Calculated properties

CH3Cl on α-cristobalite SiO2(101) with 4.9 single silanols per nm², 0.61 intact molecules per nm² by r2SCAN+rVV10 → deformation energy of the surface 0.06 eV, deformation energy of the adsorbate 0.00 eV, interaction energy of the deformed adsorbate and surface -0.47 eV, nonlocal dispersion term of the adsorption energy -0.15 eV, zero-point energy change on adsorption 0.03 eV, highest harmonic wavenumber of the adsorbate 3184 cm-1